Relaxed structures from a DFT study of H2 adsorbed on Co/Si-terminated CoSi(100) precovered with 17.9 H per nm²

They can include metastable forms and reference structures, such as a clean host or a free molecule. Learned potentials proposed many of the starting structures, and made any amorphous part.

A slab (Co48H23Si48), relaxed in rev-vdW-DF2 with the first 48 atoms held:
119
Lattice="12.4992 0 0 -3.1248 9.3744 0 0 0 25" pbc="T T F"
Co 0 2.219 6
Co 6.25 2.219 6
Co 3.125 5.344 6
Co 9.374 5.344 6
Co 0 8.469 6
Co 6.25 8.469 6
Si 0.983 0 6.055
Si 7.232 0 6.055
Si 4.107 3.125 6.055
Si 10.357 3.125 6.055
Si 0.983 6.25 6.055
Si 7.232 6.25 6.055
Si 4.687 0.58 6.874
Si 10.937 0.58 6.874
Co 2.468 1.562 6.929
Co 8.718 1.562 6.929
Si 1.562 3.704 6.874
Si 7.812 3.704 6.874
Co -0.657 4.687 6.929
Co 5.593 4.687 6.929
Si -1.562 6.829 6.874
Si 4.687 6.829 6.874
Co 2.468 7.812 6.929
Co 8.718 7.812 6.929
Co 4.687 2.468 8.21
Co 10.937 2.468 8.21
Co 1.562 5.593 8.21
Co 7.812 5.593 8.21
Co -1.562 8.718 8.21
Co 4.687 8.718 8.21
Si 0.58 1.562 8.264
Si 6.829 1.562 8.264
Si 3.704 4.687 8.264
Si 9.954 4.687 8.264
Si 0.58 7.812 8.264
Si 6.829 7.812 8.264
Co 5.344 0 9.139
Co 11.594 0 9.139
Si 3.125 0.983 9.084
Si 9.374 0.983 9.084
Co 2.219 3.125 9.139
Co 8.469 3.125 9.139
Si 0 4.107 9.084
Si 6.25 4.107 9.084
Co -0.906 6.25 9.139
Co 5.344 6.25 9.139
Si 3.125 7.232 9.084
Si 9.374 7.232 9.084
Co -0.007 2.205 10.431
Co 6.239 2.205 10.423
Co 3.129 5.34 10.418
Co 9.379 5.34 10.414
Co 0.002 8.456 10.423
Co 6.239 8.462 10.438
Si 0.991 0.008 10.476
Si 7.234 0.009 10.471
Si 4.113 3.139 10.48
Si 10.365 3.144 10.469
Si 0.997 6.257 10.477
Si 7.24 6.263 10.479
Si 4.678 0.573 11.284
Si 10.932 0.578 11.285
Co 8.744 1.562 11.347
Si 1.558 3.693 11.275
Si 7.801 3.694 11.27
Si -1.569 6.819 11.279
Si 4.682 6.819 11.294
Co 2.488 1.555 11.359
Co -0.628 4.706 11.359
Co 5.618 4.703 11.361
Co 2.493 7.801 11.366
Co 8.715 7.823 11.377
Co 4.714 2.478 12.65
Co 10.929 2.466 12.625
Co 1.635 5.569 12.627
Co 7.888 5.573 12.619
Co -1.542 8.682 12.606
Co 4.687 8.721 12.631
Si 0.556 1.496 12.747
Si 6.804 1.502 12.71
Si 3.71 4.621 12.722
Si 9.956 4.621 12.702
Si 0.57 7.749 12.742
Si 6.812 7.759 12.742
Si 3.169 0.926 13.528
Si 9.38 0.941 13.527
Co 2.114 3.027 13.479
Co 8.367 3.039 13.477
Si 0.059 4.028 13.502
Si 6.311 4.046 13.509
Si 3.153 7.189 13.545
Si 9.411 7.168 13.521
Co 2.115 9.284 13.484
Co -0.941 6.187 13.567
Co 5.312 6.197 13.572
Co 8.408 9.316 13.582
H 5.106 2.95 14.119
H 11.348 2.967 14.097
H 2.035 6.046 14.116
H 8.269 6.034 14.1
H -1.088 9.201 14.095
H 5.09 9.217 14.113
H -0.02 0.878 14.369
H 0.003 7.123 14.361
H 6.265 7.145 14.355
H 10.556 0.318 14.712
H 4.488 0.436 14.708
H 2.513 1.996 14.662
H 8.742 2.008 14.665
H 7.591 3.547 14.7
H 1.389 3.567 14.712
H -0.607 5.071 14.666
H 5.654 5.084 14.678
H -1.921 6.544 14.705
H 4.33 6.556 14.707
H 8.74 8.198 14.69
H 2.497 8.251 14.677
H 8.757 5.083 16.465
H 8.646 5.654 16.943

A slab (Co48H23Si48), relaxed in rev-vdW-DF2 with the first 48 atoms held:
119
Lattice="12.4992 0 0 -3.1248 9.3744 0 0 0 25" pbc="T T F"
Co 0 2.219 6
Co 6.25 2.219 6
Co 3.125 5.344 6
Co 9.374 5.344 6
Co 0 8.469 6
Co 6.25 8.469 6
Si 0.983 0 6.055
Si 7.232 0 6.055
Si 4.107 3.125 6.055
Si 10.357 3.125 6.055
Si 0.983 6.25 6.055
Si 7.232 6.25 6.055
Si 4.687 0.58 6.874
Si 10.937 0.58 6.874
Co 2.468 1.562 6.929
Co 8.718 1.562 6.929
Si 1.562 3.704 6.874
Si 7.812 3.704 6.874
Co -0.657 4.687 6.929
Co 5.593 4.687 6.929
Si -1.562 6.829 6.874
Si 4.687 6.829 6.874
Co 2.468 7.812 6.929
Co 8.718 7.812 6.929
Co 4.687 2.468 8.21
Co 10.937 2.468 8.21
Co 1.562 5.593 8.21
Co 7.812 5.593 8.21
Co -1.562 8.718 8.21
Co 4.687 8.718 8.21
Si 0.58 1.562 8.264
Si 6.829 1.562 8.264
Si 3.704 4.687 8.264
Si 9.954 4.687 8.264
Si 0.58 7.812 8.264
Si 6.829 7.812 8.264
Co 5.344 0 9.139
Co 11.594 0 9.139
Si 3.125 0.983 9.084
Si 9.374 0.983 9.084
Co 2.219 3.125 9.139
Co 8.469 3.125 9.139
Si 0 4.107 9.084
Si 6.25 4.107 9.084
Co -0.906 6.25 9.139
Co 5.344 6.25 9.139
Si 3.125 7.232 9.084
Si 9.374 7.232 9.084
Co -0.008 2.205 10.431
Co 6.239 2.205 10.422
Co 3.129 5.34 10.418
Co 9.379 5.34 10.414
Co 0.002 8.456 10.423
Co 6.239 8.462 10.438
Si 0.991 0.008 10.476
Si 7.234 0.009 10.471
Si 4.112 3.139 10.48
Si 10.365 3.144 10.469
Si 0.997 6.257 10.477
Si 7.24 6.263 10.479
Si 4.678 0.573 11.284
Si 10.932 0.578 11.285
Co 8.744 1.561 11.347
Si 1.558 3.692 11.275
Si 7.8 3.693 11.27
Si -1.569 6.819 11.279
Si 4.682 6.819 11.294
Co 2.488 1.555 11.359
Co -0.628 4.706 11.359
Co 5.617 4.703 11.36
Co 2.493 7.801 11.366
Co 8.715 7.823 11.378
Co 4.714 2.478 12.65
Co 10.929 2.466 12.625
Co 1.635 5.569 12.627
Co 7.888 5.572 12.619
Co -1.542 8.681 12.606
Co 4.687 8.72 12.631
Si 0.556 1.496 12.747
Si 6.804 1.502 12.71
Si 3.71 4.621 12.722
Si 9.956 4.62 12.702
Si 0.57 7.748 12.742
Si 6.812 7.759 12.742
Si 3.169 0.926 13.528
Si 9.38 0.94 13.527
Co 2.113 3.027 13.479
Co 8.367 3.038 13.476
Si 0.059 4.028 13.502
Si 6.31 4.046 13.508
Si 3.153 7.189 13.545
Si 9.411 7.168 13.522
Co 2.115 9.283 13.484
Co -0.941 6.187 13.567
Co 5.311 6.197 13.571
Co 8.408 9.315 13.582
H 5.106 2.949 14.119
H 11.348 2.966 14.097
H 2.035 6.046 14.116
H 8.269 6.033 14.1
H -1.088 9.201 14.096
H 5.09 9.217 14.113
H -0.021 0.878 14.369
H 0.003 7.123 14.362
H 6.264 7.144 14.355
H 10.556 0.317 14.712
H 4.487 0.436 14.708
H 2.513 1.996 14.662
H 8.742 2.008 14.665
H 7.587 3.542 14.698
H 1.389 3.567 14.712
H -0.607 5.07 14.666
H 5.654 5.084 14.678
H -1.921 6.543 14.705
H 4.33 6.556 14.707
H 8.739 8.198 14.69
H 2.497 8.251 14.677
H 8.763 4.986 16.433
H 8.681 5.541 16.936

A slab (Co48H23Si48), relaxed in rev-vdW-DF2 with the first 48 atoms held:
119
Lattice="12.4992 0 0 -3.1248 9.3744 0 0 0 25" pbc="T T F"
Co 0 2.219 6
Co 6.25 2.219 6
Co 3.125 5.344 6
Co 9.374 5.344 6
Co 0 8.469 6
Co 6.25 8.469 6
Si 0.983 0 6.055
Si 7.232 0 6.055
Si 4.107 3.125 6.055
Si 10.357 3.125 6.055
Si 0.983 6.25 6.055
Si 7.232 6.25 6.055
Si 4.687 0.58 6.874
Si 10.937 0.58 6.874
Co 2.468 1.562 6.929
Co 8.718 1.562 6.929
Si 1.562 3.704 6.874
Si 7.812 3.704 6.874
Co -0.657 4.687 6.929
Co 5.593 4.687 6.929
Si -1.562 6.829 6.874
Si 4.687 6.829 6.874
Co 2.468 7.812 6.929
Co 8.718 7.812 6.929
Co 4.687 2.468 8.21
Co 10.937 2.468 8.21
Co 1.562 5.593 8.21
Co 7.812 5.593 8.21
Co -1.562 8.718 8.21
Co 4.687 8.718 8.21
Si 0.58 1.562 8.264
Si 6.829 1.562 8.264
Si 3.704 4.687 8.264
Si 9.954 4.687 8.264
Si 0.58 7.812 8.264
Si 6.829 7.812 8.264
Co 5.344 0 9.139
Co 11.594 0 9.139
Si 3.125 0.983 9.084
Si 9.374 0.983 9.084
Co 2.219 3.125 9.139
Co 8.469 3.125 9.139
Si 0 4.107 9.084
Si 6.25 4.107 9.084
Co -0.906 6.25 9.139
Co 5.344 6.25 9.139
Si 3.125 7.232 9.084
Si 9.374 7.232 9.084
Co 0.006 2.215 10.43
Co 6.247 2.211 10.434
Co 3.131 5.342 10.412
Co 9.383 5.338 10.421
Co 0.005 8.463 10.425
Co 6.255 8.465 10.422
Si 0.99 0.018 10.48
Si 7.239 0.014 10.473
Si 4.119 3.145 10.469
Si 10.369 3.142 10.468
Si 0.993 6.267 10.479
Si 7.247 6.268 10.468
Si 4.682 0.576 11.287
Si 10.936 0.576 11.272
Co 2.485 1.57 11.349
Si 1.56 3.708 11.276
Si 7.811 3.704 11.269
Si -1.567 6.825 11.274
Si 4.68 6.826 11.272
Co 8.715 1.578 11.37
Co -0.645 4.706 11.366
Co 5.619 4.711 11.355
Co 2.473 7.823 11.378
Co 8.723 7.827 11.37
Co 10.956 2.432 12.591
Co 4.716 2.469 12.621
Co 1.632 5.582 12.626
Co 7.859 5.565 12.601
Co -1.532 8.683 12.603
Co 4.727 8.692 12.601
Si 6.815 1.512 12.732
Si 3.708 4.635 12.687
Si 9.962 4.625 12.733
Si 0.573 7.765 12.744
Si 6.826 7.761 12.724
Si 0.585 1.527 12.792
Si 9.404 0.926 13.512
Si 3.137 0.957 13.492
Co 2.183 3.063 13.483
Si 0.071 4.028 13.481
Si 6.286 4.06 13.509
Si 3.165 7.183 13.522
Si 9.412 7.168 13.514
Co 8.423 3.078 13.577
Co -0.956 6.196 13.575
Co 5.306 6.209 13.569
Co 2.173 9.328 13.579
Co 8.421 9.323 13.577
H 11.392 2.944 14.06
H 5.124 2.981 14.098
H 2.031 6.051 14.107
H 8.275 6.073 14.088
H -1.087 9.234 14.096
H 5.144 9.201 14.088
H 6.258 0.903 14.35
H 0.016 7.139 14.346
H 6.274 7.146 14.343
H -0.003 0.875 14.374
H 9.393 4.013 14.351
H 4.305 0.337 14.697
H 10.569 0.313 14.712
H 8.752 1.972 14.685
H 7.454 3.453 14.714
H -0.598 5.071 14.661
H 5.636 5.109 14.68
H -1.914 6.555 14.724
H 4.333 6.571 14.71
H 2.505 8.223 14.694
H 8.75 8.213 14.682
H 2.604 3.57 14.934
H 2.13 2.819 15.055

A slab (Co48H23Si48), relaxed in rev-vdW-DF2 with the first 48 atoms held:
119
Lattice="12.4992 0 0 -3.1248 9.3744 0 0 0 25" pbc="T T F"
Co 0 2.219 6
Co 6.25 2.219 6
Co 3.125 5.344 6
Co 9.374 5.344 6
Co 0 8.469 6
Co 6.25 8.469 6
Si 0.983 0 6.055
Si 7.232 0 6.055
Si 4.107 3.125 6.055
Si 10.357 3.125 6.055
Si 0.983 6.25 6.055
Si 7.232 6.25 6.055
Si 4.687 0.58 6.874
Si 10.937 0.58 6.874
Co 2.468 1.562 6.929
Co 8.718 1.562 6.929
Si 1.562 3.704 6.874
Si 7.812 3.704 6.874
Co -0.657 4.687 6.929
Co 5.593 4.687 6.929
Si -1.562 6.829 6.874
Si 4.687 6.829 6.874
Co 2.468 7.812 6.929
Co 8.718 7.812 6.929
Co 4.687 2.468 8.21
Co 10.937 2.468 8.21
Co 1.562 5.593 8.21
Co 7.812 5.593 8.21
Co -1.562 8.718 8.21
Co 4.687 8.718 8.21
Si 0.58 1.562 8.264
Si 6.829 1.562 8.264
Si 3.704 4.687 8.264
Si 9.954 4.687 8.264
Si 0.58 7.812 8.264
Si 6.829 7.812 8.264
Co 5.344 0 9.139
Co 11.594 0 9.139
Si 3.125 0.983 9.084
Si 9.374 0.983 9.084
Co 2.219 3.125 9.139
Co 8.469 3.125 9.139
Si 0 4.107 9.084
Si 6.25 4.107 9.084
Co -0.906 6.25 9.139
Co 5.344 6.25 9.139
Si 3.125 7.232 9.084
Si 9.374 7.232 9.084
Co -0.008 2.205 10.431
Co 6.239 2.205 10.423
Co 3.129 5.34 10.418
Co 9.379 5.34 10.415
Co 0.002 8.456 10.423
Co 6.239 8.462 10.438
Si 0.99 0.007 10.476
Si 7.234 0.009 10.472
Si 4.112 3.14 10.479
Si 10.365 3.144 10.469
Si 0.997 6.257 10.477
Si 7.24 6.263 10.479
Si 4.677 0.572 11.284
Si 10.932 0.578 11.285
Co 8.743 1.562 11.347
Si 1.558 3.692 11.274
Si 7.8 3.694 11.27
Si -1.569 6.819 11.279
Si 4.682 6.819 11.294
Co 2.488 1.555 11.359
Co -0.628 4.706 11.358
Co 5.618 4.703 11.36
Co 2.493 7.801 11.365
Co 8.715 7.822 11.379
Co 4.713 2.477 12.647
Co 10.929 2.467 12.625
Co 1.635 5.569 12.627
Co 7.889 5.573 12.621
Co -1.542 8.681 12.607
Co 4.687 8.72 12.631
Si 0.556 1.496 12.747
Si 6.803 1.502 12.711
Si 3.71 4.621 12.721
Si 9.957 4.621 12.701
Si 0.57 7.748 12.742
Si 6.811 7.759 12.742
Si 3.168 0.927 13.528
Si 9.38 0.942 13.528
Co 2.114 3.027 13.479
Co 8.366 3.04 13.476
Si 0.059 4.028 13.501
Si 6.31 4.044 13.507
Si 3.153 7.188 13.544
Si 9.411 7.168 13.524
Co 2.115 9.283 13.483
Co -0.941 6.187 13.568
Co 5.311 6.196 13.571
Co 8.407 9.316 13.581
H 5.102 2.951 14.114
H 11.347 2.967 14.097
H 2.035 6.045 14.116
H 8.271 6.032 14.105
H -1.087 9.201 14.096
H 5.091 9.217 14.113
H -0.021 0.878 14.368
H 0.005 7.123 14.361
H 6.264 7.145 14.354
H 10.556 0.318 14.712
H 4.478 0.428 14.705
H 2.515 1.998 14.663
H 8.738 2.01 14.665
H 1.39 3.567 14.713
H 7.601 3.555 14.7
H -0.606 5.069 14.666
H 5.651 5.081 14.676
H -1.921 6.543 14.706
H 4.33 6.555 14.707
H 8.739 8.199 14.69
H 2.498 8.251 14.677
H 5.746 1.891 16.413
H 5.701 2.432 16.935

A slab (Co48H23Si48), relaxed in rev-vdW-DF2 with the first 48 atoms held:
119
Lattice="12.4992 0 0 -3.1248 9.3744 0 0 0 25" pbc="T T F"
Co 0 2.219 6
Co 6.25 2.219 6
Co 3.125 5.344 6
Co 9.374 5.344 6
Co 0 8.469 6
Co 6.25 8.469 6
Si 0.983 0 6.055
Si 7.232 0 6.055
Si 4.107 3.125 6.055
Si 10.357 3.125 6.055
Si 0.983 6.25 6.055
Si 7.232 6.25 6.055
Si 4.687 0.58 6.874
Si 10.937 0.58 6.874
Co 2.468 1.562 6.929
Co 8.718 1.562 6.929
Si 1.562 3.704 6.874
Si 7.812 3.704 6.874
Co -0.657 4.687 6.929
Co 5.593 4.687 6.929
Si -1.562 6.829 6.874
Si 4.687 6.829 6.874
Co 2.468 7.812 6.929
Co 8.718 7.812 6.929
Co 4.687 2.468 8.21
Co 10.937 2.468 8.21
Co 1.562 5.593 8.21
Co 7.812 5.593 8.21
Co -1.562 8.718 8.21
Co 4.687 8.718 8.21
Si 0.58 1.562 8.264
Si 6.829 1.562 8.264
Si 3.704 4.687 8.264
Si 9.954 4.687 8.264
Si 0.58 7.812 8.264
Si 6.829 7.812 8.264
Co 5.344 0 9.139
Co 11.594 0 9.139
Si 3.125 0.983 9.084
Si 9.374 0.983 9.084
Co 2.219 3.125 9.139
Co 8.469 3.125 9.139
Si 0 4.107 9.084
Si 6.25 4.107 9.084
Co -0.906 6.25 9.139
Co 5.344 6.25 9.139
Si 3.125 7.232 9.084
Si 9.374 7.232 9.084
Co -0.003 2.215 10.438
Co 6.258 2.217 10.437
Co 3.129 5.332 10.407
Co 9.381 5.343 10.419
Co 0.006 8.465 10.423
Co 6.264 8.474 10.409
Si 0.988 0.017 10.483
Si 7.24 0.022 10.463
Si 4.126 3.139 10.472
Si 10.36 3.132 10.49
Si 0.988 6.256 10.473
Si 7.243 6.276 10.469
Si 4.693 0.579 11.287
Si 10.934 0.578 11.285
Co 2.497 1.569 11.347
Si 1.561 3.703 11.274
Si 7.816 3.706 11.278
Si -1.567 6.827 11.272
Si 4.678 6.817 11.255
Co 8.72 1.564 11.411
Co -0.648 4.698 11.373
Co 5.616 4.713 11.353
Co 2.444 7.819 11.359
Co 8.713 7.827 11.373
Co 4.674 8.663 12.516
Co 10.93 2.411 12.64
Co 4.748 2.463 12.633
Co 1.634 5.574 12.62
Co 7.854 5.591 12.598
Co -1.52 8.686 12.598
Si 3.716 4.631 12.69
Si 9.962 4.643 12.723
Si 0.576 7.761 12.742
Si 6.791 7.839 12.748
Si 0.595 1.54 12.766
Si 6.853 1.501 12.769
Si 3.161 0.961 13.495
Co 2.195 3.064 13.477
Si 0.076 4.031 13.488
Si 6.295 4.079 13.503
Si 3.157 7.16 13.489
Si 9.411 7.176 13.5
Co 8.435 3.136 13.579
Co -0.955 6.203 13.57
Co 5.299 6.227 13.572
Co 2.218 9.306 13.58
Co 8.473 9.335 13.573
Si 9.369 0.874 13.659
H 5.15 2.976 14.107
H 11.421 2.95 14.085
H 2.018 6.039 14.103
H 8.257 6.092 14.082
H -1.051 9.248 14.1
H 0.082 0.849 14.348
H 0.014 7.149 14.344
H 6.334 0.803 14.386
H 9.401 4.057 14.352
H 6.207 7.193 14.364
H 4.341 0.331 14.687
H 7.484 3.452 14.73
H -0.591 5.08 14.66
H 5.647 5.124 14.676
H -1.923 6.558 14.713
H 4.339 6.59 14.71
H 2.507 8.206 14.685
H 8.744 8.227 14.675
H 10.834 0.409 14.774
H 8.793 2.267 14.755
H 8.684 0.256 14.861
H 2.597 3.567 14.934
H 2.148 2.797 15.045

A slab (Co48H23Si48), relaxed in rev-vdW-DF2 with the first 48 atoms held:
119
Lattice="12.4992 0 0 -3.1248 9.3744 0 0 0 25" pbc="T T F"
Co 0 2.219 6
Co 6.25 2.219 6
Co 3.125 5.344 6
Co 9.374 5.344 6
Co 0 8.469 6
Co 6.25 8.469 6
Si 0.983 0 6.055
Si 7.232 0 6.055
Si 4.107 3.125 6.055
Si 10.357 3.125 6.055
Si 0.983 6.25 6.055
Si 7.232 6.25 6.055
Si 4.687 0.58 6.874
Si 10.937 0.58 6.874
Co 2.468 1.562 6.929
Co 8.718 1.562 6.929
Si 1.562 3.704 6.874
Si 7.812 3.704 6.874
Co -0.657 4.687 6.929
Co 5.593 4.687 6.929
Si -1.562 6.829 6.874
Si 4.687 6.829 6.874
Co 2.468 7.812 6.929
Co 8.718 7.812 6.929
Co 4.687 2.468 8.21
Co 10.937 2.468 8.21
Co 1.562 5.593 8.21
Co 7.812 5.593 8.21
Co -1.562 8.718 8.21
Co 4.687 8.718 8.21
Si 0.58 1.562 8.264
Si 6.829 1.562 8.264
Si 3.704 4.687 8.264
Si 9.954 4.687 8.264
Si 0.58 7.812 8.264
Si 6.829 7.812 8.264
Co 5.344 0 9.139
Co 11.594 0 9.139
Si 3.125 0.983 9.084
Si 9.374 0.983 9.084
Co 2.219 3.125 9.139
Co 8.469 3.125 9.139
Si 0 4.107 9.084
Si 6.25 4.107 9.084
Co -0.906 6.25 9.139
Co 5.344 6.25 9.139
Si 3.125 7.232 9.084
Si 9.374 7.232 9.084
Co 0.009 2.22 10.428
Co 6.238 2.215 10.439
Co 3.126 5.347 10.408
Co 9.381 5.341 10.419
Co 0.003 8.452 10.413
Co 6.254 8.47 10.419
Si 0.99 0.016 10.478
Si 7.233 0.02 10.476
Si 4.111 3.139 10.477
Si 10.371 3.149 10.472
Si 0.989 6.269 10.487
Si 7.247 6.271 10.468
Si 4.664 0.574 11.301
Si 10.94 0.58 11.271
Co 2.501 1.534 11.31
Si 1.559 3.703 11.268
Si 7.81 3.707 11.267
Co 5.619 4.713 11.35
Si -1.563 6.819 11.274
Si 4.678 6.831 11.267
Co 8.71 1.584 11.373
Co -0.638 4.704 11.379
Co 2.469 7.825 11.376
Co 8.722 7.83 11.369
Co 10.944 2.433 12.588
Co 4.697 2.484 12.641
Co 1.642 5.604 12.632
Co 7.864 5.568 12.596
Co -1.534 8.678 12.59
Co 4.731 8.699 12.596
Si 6.803 1.511 12.737
Si 3.709 4.648 12.677
Si 9.969 4.624 12.743
Si 6.83 7.766 12.72
Si 0.598 1.544 12.822
Si 0.567 7.776 12.763
Co 2.161 3.095 13.363
Si 9.403 0.929 13.512
Si 3.096 1.011 13.549
Si 0.104 4.028 13.53
Si 6.281 4.068 13.504
Si 3.168 7.195 13.519
Si 9.415 7.172 13.511
Co 8.417 3.079 13.575
Co -0.963 6.197 13.582
Co 5.318 6.218 13.554
Co 2.173 9.327 13.573
Co 8.424 9.327 13.57
H 11.381 2.937 14.044
H 5.094 2.997 14.108
H 2.032 6.041 14.109
H 8.274 6.077 14.081
H -1.101 9.217 14.074
H 5.14 9.202 14.082
H 6.271 7.158 14.338
H -0.004 0.88 14.375
H 6.224 0.919 14.36
H 9.377 4.011 14.357
H 0.019 7.127 14.36
H 4.283 0.334 14.676
H 10.569 0.316 14.704
H 8.747 1.972 14.681
H 7.443 3.455 14.706
H -0.613 5.093 14.674
H 5.639 5.118 14.669
H -1.912 6.568 14.729
H 4.326 6.565 14.688
H 2.51 8.231 14.693
H 8.755 8.22 14.673
H 3.082 4.392 16.203
H 3.129 4.936 16.722
